1. TiAuAl [I4mm], (110) facet, 8.3 Å thick layer: WC work function 4.37 eV
2. Au3Ga2Al, (001) film, about 10 Å thick ({001} on the underlying tetragonal axes), with Pt for the outermost Au: r²SCAN-L work function 4.52 eV
3. ScAlN2 [P2/m], H(i)^{×} defect, 24-atom supercell, referenced to the pure elements: HSE06 (remark: doubtful: it includes the strain energy of another functional's geometry) formation energy 2.36 eV
4. InGa [Cmmm]: HSE06 theoretical band gap 0.00 eV
5. FeCo6Ni5 [Immm], (001) surface, 10.3 Å film: PET-OMat-S (machine-learned potential) surface energy 2.46 J/m²
6. HfSeH2 [R-3m], 2D form, layer count 2: MACE-MPA-0+D3(BJ) (machine-learned potential) cleavage energy 0.70 J/m²
7. CaRuSn [P4/nmm], (100) facet, 6.8 Å thick layer: HISS theoretical band gap 0.00 eV
8. YScN2 [Pmmm], v(Sc)^{×} defect (site 2 of 2), cell size N_atoms = 24: HSE06 theoretical widest gap near the Fermi level 0.329 eV, theoretical gap between filled and empty levels 0.000 eV, net spin moment of the cell 2.996 μB, largest spin moment on one atom 0.394 μB
9. In2PAs [P-6m2]: PBEsol formation energy 0.01 eV per atom
10. cubic titanium trialuminide, Bi(Ti) defect, substitution level 1/8: r²SCAN density of states within about 0.4 eV of the Fermi level 0.533 states/eV per atom
11. CaMg3Zn8 [Cm], v(Zn)^{×} defect (site 3 of 4), cell size N_atoms = 36: v2-sregTM density of states within about 0.4 eV of the Fermi level 0.312 states/eV per atom
12. InGa2AlO6 [C2/c], (001) facet, 10.4 Å thick layer: sX-LDA electron affinity 5.00 eV
13. LiZr3 [I4/mmm], Hf(Li) defect, substitution level 1/8: r²SCAN lattice constant a 4.397 Å, lattice constant c 8.953 Å, mean distance from the doped site to its 12 nearest neighbours 3.132 Å, change in volume per atom 1.610 %
14. Pt3TeS2Se3 [P3m1], v(S)^{×} defect (site 1 of 2), cell size N_atoms = 36: r²SCAN+D3(BJ) mean outward shift of the defect site's first shell of neighbours 0.050 Å, largest shift of a host atom 0.149 Å
15. BaPb3 [R-3m], (0001) facet, 5.7 Å thick layer: r²SCAN work function 2.60 eV
16. Ba4Mg4PbGe3 [I4mm]: mTASK density of states within about 0.4 eV of the Fermi level 0.039 states/eV per atom
17. MgPbSnS3 [P3m1], (11-20) facet, 9.9 Å thick layer: SCAN+rVV10 electron affinity 3.62 eV
18. CdZn3S3Se [P3m1], v(Zn)^{×} defect (site 5 of 6), cell size N_atoms = 48: r²SCAN+D3(BJ) (remark: doubtful: the moment doesn't fit the electron count, so bands are partly filled on this k-mesh) net spin moment of the cell 0.970 μB, largest spin moment on one atom 0.290 μB
19. Zr3Ti2N5 [I4/mmm]: r²SCAN+D3(BJ)-ATM density of states within about 0.2 eV of the Fermi level 0.392 states/eV per atom
20. HgIn4P4S [R3m], (11-20) facet, 6.2 Å thick layer: N12-SX theoretical smallest direct gap 1.723 eV
21. Hf2RuZn [P4/mmm], (110) facet, 13.6 Å thick layer: r²SCAN work function 4.31 eV
22. AgCuAl2Te4 [I-42m], (100) facet, 9.1 Å thick layer: HSE06 ionization energy 5.57 eV
23. LaAu2ZnGa [I-4m2], (100) facet, 4.3 Å thick layer: HSE06 (remark: doubtful: it includes the strain energy of another functional's geometry) surface energy 1.09 J/m²
24. InGa3P3As [R3m], Si substituting for As, 1 in 4: MN15 (remark: doubtful) theoretical widest gap near the Fermi level 0.631 eV, net spin moment of the cell 0.000 μB, largest spin moment on one atom 0.000 μB